We ran HISS on a Zr atom occupying a Hf lattice site in HfO$_2$ (hafnium oxide) (space group Pca2$_1$, orthorhombic) (spin magnetic moments of 0 and 1 μB in charge states 0 and -1, respectively) (remark: such values missed their lab check) and found that its relaxation energy (charge 0, from the geometry of charge -1) is 1.00 eV, its Huang Rhys factor (charge 0, from the geometry of charge -1) is 18, its effective phonon energy (charge 0, along the 0/-1 configuration coordinate) is 50 meV, its effective phonon energy (charge -1, along the 0/-1 configuration coordinate) is 47 meV and its emission width at 0 K (hole capture at charge -1) is 0.57 eV.

We ran DFT-HSE06 on a H interstitial paired with a S atom occupying a C lattice site in 4H-silicon carbide (space group P6$_3$mc, hexagonal) (C(k) site, total magnetization 0 μ_B (q = +3) and 1 μ_B (q = +2)) (remark: a lower electronic state was found; it has rearranged away from the named sites; one charge is never the lowest (negative U); the pair isn't bound at some charges; such values missed their lab check) and found that its relaxation energy (charge +3, from the geometry of charge +2) is 2.63 eV.

We ran DFT-r2SCAN on a P atom occupying a Si lattice site paired with a Mg atom occupying a Si lattice site in α-quartz silica (spin magnetic moments of 1 and 0 μB in charge states 0 and -1, respectively) (remark: such values missed their lab check) and found that its relaxation energy (charge 0, from the geometry of charge -1) is 0.72 eV, its Huang Rhys factor (charge 0, from the geometry of charge -1) is 16, its effective phonon energy (charge 0, along the 0/-1 configuration coordinate) is 30 meV, its relaxation energy (charge -1, from the geometry of charge 0) is 0.80 eV, its Huang Rhys factor (charge -1, from the geometry of charge 0) is 17 and its effective phonon energy (charge -1, along the 0/-1 configuration coordinate) is 33 meV.

When a Ga vacancy paired with a Be atom occupying a Ga lattice site in hexagonal gallium nitride (spin magnetic moments of 2 and 1 μB in charge states -2 and -3, respectively) is calculated with DD-r2SCAN (remark: the pair isn't bound at some charges; such values missed their lab check), the relaxation energy (charge -2, from the geometry of charge -3) is 0.60 eV, the Huang Rhys factor (charge -2, from the geometry of charge -3) is 14, the effective phonon energy (charge -2, along the -2/-3 configuration coordinate) is 37 meV, the relaxation energy (charge -3, from the geometry of charge -2) is 0.67 eV, the Huang Rhys factor (charge -3, from the geometry of charge -2) is 14 and the effective phonon energy (charge -3, along the -2/-3 configuration coordinate) is 41 meV.

When B on Al's site next to a vacancy of N in wurtzite AlN (space group P63mc) (net spin 0 μB at charge +3 and 1 μB at charge +2) is calculated with DFT-r2SCAN (remark: such values missed their lab check), the relaxation energy (charge +3, from the geometry of charge +2) is 1.22 eV, the Huang Rhys factor (charge +3, from the geometry of charge +2) is 34, the effective phonon energy (charge +3, along the +3/+2 configuration coordinate) is 32 meV, the relaxation energy (charge +2, from the geometry of charge +3) is 1.30 eV, the Huang Rhys factor (charge +2, from the geometry of charge +3) is 33 and the effective phonon energy (charge +2, along the +3/+2 configuration coordinate) is 35 meV.

We ran DFT-r2SCAN on substitutional Sn paired with substitutional N in diamond cubic silicon (space group Fd$\bar{3}$m, cubic) (spin magnetic moments of 1 and 0 μB in charge states 0 and -1, respectively) (remark: such values missed their lab check) and found that its relaxation energy (charge 0, from the geometry of charge -1) is 0.23 eV, its Huang Rhys factor (charge 0, from the geometry of charge -1) is 13, its effective phonon energy (charge 0, along the 0/-1 configuration coordinate) is 18 meV, its relaxation energy (charge -1, from the geometry of charge 0) is 0.12 eV, its Huang Rhys factor (charge -1, from the geometry of charge 0) is 7.1 and its effective phonon energy (charge -1, along the 0/-1 configuration coordinate) is 17 meV.

When a La atom occupying a Zr lattice site in monoclinic zirconia (space group P2$_1$/c, monoclinic) (spin magnetic moments of 2 and 1 μB in charge states +1 and 0, respectively) is calculated with HISS (remark: the same atoms are lower as another defect; from an extrapolated curve; such values missed their lab check), the relaxation energy (charge +1, from the geometry of charge 0) is 1.29 eV and the Huang Rhys factor (charge +1, from the geometry of charge 0) is 30.

When a La atom occupying an Al lattice site in corundum (alumina) (spin magnetic moments of 1 and 0 μB in charge states +1 and 0, respectively) is calculated with HISS (remark: such values missed their lab check), the relaxation energy (charge +1, from the geometry of charge 0) is 1.27 eV, the Huang Rhys factor (charge +1, from the geometry of charge 0) is 23, the effective phonon energy (charge +1, along the +1/0 configuration coordinate) is 46 meV, the relaxation energy (charge 0, from the geometry of charge +1) is 1.94 eV, the Huang Rhys factor (charge 0, from the geometry of charge +1) is 32 and the effective phonon energy (charge 0, along the +1/0 configuration coordinate) is 55 meV.

When a P atom occupying an O lattice site in zincite (zinc oxide) (total magnetic moment 0 μB for q = +3 and 1 μB for q = +2, metastable configuration at q = +3) is calculated with DFT-r2SCAN (remark: the same atoms are lower as another defect; it has rearranged away from the named sites; one charge is never the lowest (negative U); from an extrapolated curve; such values missed their lab check), the relaxation energy (charge +3, from the geometry of charge +2) is 1.99 eV and the relaxation energy (charge +2, from the geometry of charge +3) is 1.45 eV.